DFT results

When a-Al0.46Pb0.23Ge0.16Zr0.15O1.54 is calculated with r2SCAN+rVV10 (remark: a learned potential made the glass), the specific heat capacity in the harmonic approximation at 500 K is 0.501 J g⁻¹ K⁻¹ and the specific heat capacity in the harmonic approximation at 600 K is 0.521 J g⁻¹ K⁻¹.

We ran r2SCAN+rVV10 on a-Zr0.31Ti0.28Al0.26Hf0.15O1.87 (remark: a learned potential made the glass) and found that its specific heat capacity in the harmonic approximation at 100 K is 0.174 J g⁻¹ K⁻¹, its specific heat capacity in the harmonic approximation at 150 K is 0.283 J g⁻¹ K⁻¹, its specific heat capacity in the harmonic approximation at 200 K is 0.372 J g⁻¹ K⁻¹, its specific heat capacity in the harmonic approximation at 250 K is 0.440 J g⁻¹ K⁻¹, its specific heat capacity in the harmonic approximation at 300 K is 0.491 J g⁻¹ K⁻¹ and its specific heat capacity in the harmonic approximation at 400 K is 0.557 J g⁻¹ K⁻¹.

We ran r2SCAN+rVV10 on a-In0.88Sn0.12O1.56 (remark: a learned potential made the glass) and found that its specific heat capacity in the harmonic approximation at 500 K is 0.415 J g⁻¹ K⁻¹ and its specific heat capacity in the harmonic approximation at 600 K is 0.426 J g⁻¹ K⁻¹.

When amorphous Hf58Si27Al15 oxide is calculated with r2SCAN+rVV10 (remark: a learned potential made the glass), the specific heat capacity in the harmonic approximation at 500 K is 0.427 J g⁻¹ K⁻¹ and the specific heat capacity in the harmonic approximation at 600 K is 0.446 J g⁻¹ K⁻¹.